Computed values

## ordered LiBr₀.₅Cl₁.₅ (R3̄m)
r²SCAN results
net moment: 0.0 μB/atom

## Tl₂Zn₃Se₄ (Ibam)
r2SCAN+rVV10 results
net moment: 0.0 μB/atom

## Sr₃Zn₂Sn₂N₆ (R3̄m)
r2SCAN+rVV10 results
net moment: 0.0 μB/atom

## FeB-type YCu (Pnma)
r²SCAN results
net moment: 0.0 μB/atom

## LuY₂H₆ (P4/nmm)
r²SCAN results
net moment: 0.0 μB/atom

## Si₃BN₅ (C2/m)
r²SCAN results
net moment: 0.0 μB/atom

## Bi₂MnTe₄ (R3̄m)
r2SCAN+rVV10 results
net moment: 0.0 μB/atom

## Mg(SO₃F)₂·2H₂O (P2₁/c)
r2SCAN+rVV10 results
net moment: 0.0 μB/atom

## HfNi₂OsB₂ (P6₂22)
r²SCAN results
net moment: 0.0 μB/atom

## AgBi₂O₂Br₃ (I4/mmm)
r2SCANh results
net moment: 0.0 μB/atom

## OsAl (P4/nmm)
r²SCAN results
net moment: 0.0 μB/atom

## Ta₂ReSeS₅ (Cm)
r2SCAN+rVV10 results
net moment: 0.0 μB/atom

## HgOs₃O₉ (P6/mmm)
r²SCAN results
net moment: 0.0 μB/atom

## Ti₇C₂O₃N₂ (R3̄m)
r²SCAN results
net moment: 0.0 μB/atom

## Hf(HPO₃)₂ (P3̄)
r2SCAN+rVV10 results
net moment: 0.0 μB/atom

## half-Heusler YPtSb
r2SCAN+rVV10 results
net moment: 0.0 μB/atom

## Na₄CrH₅ (P4/nmm)
r²SCAN results
net moment: 0.0 μB/atom

## KVMnH₇ (C2/m)
GGA-PBE results
net moment: 0.1 μB/atom

## NaMoSi₂O₆ (C2/c)
r²SCAN results
net moment: 0.3 μB/atom

## Rb2MnTiCl6 (Pmma)
r2SCAN+U+rVV10 results
net moment: 0.0 μB/atom

## Gd₂OS₂ (P2₁/c)
r2SCAN+rVV10 results
net moment: 0.0 μB/atom

## HgTiO₃ (R3̄c)
HSE results
net moment: 0.0 μB/atom

## NaHoF₄ (P4/nbm)
r2SCAN+rVV10 results
remark: 4f moments left out
net moment: 0.0 μB/atom

## EuNbO₂N (P4/mmm)
r²SCAN results
net moment: 0.0 μB/atom